Computed values

When the (011) face of IrP3O9 (P-1) is calculated with DFT (r2SCAN), the surface energy is 1.1 J/m2. When the (21-31) surface of Zr2Nb3Re (R-3m) is calculated with DFT (r2SCAN), the surface energy is 2.5 J/m2. We ran DFT (r2SCAN) on the (010) face of KCaI3 (Cmcm) and found that its surface energy is 0.2 J/m2. When the (10-1) face of LuIn7Se20 (Cm) is calculated with r²SCAN+rVV10, the surface energy is 0.1 J/m2. We ran DFT (r2SCAN) on the (13-3) surface of MgHg2Te3 (Cc) and found that its surface energy is 0.2 J/m2. When the (105) face of CaCo2Si3 (I4/mmm) (without spin polarization) is calculated with DFT (r2SCAN), the surface energy is 1.5 J/m2. We ran r²SCAN+rVV10 on the (111) face of L12 CoPt3 and found that its surface energy is 2.1 J/m2. When the (010) face of SrCaCrNbO6 (Pc) is calculated with DFT (r2SCAN), the surface energy is 1.5 J/m2.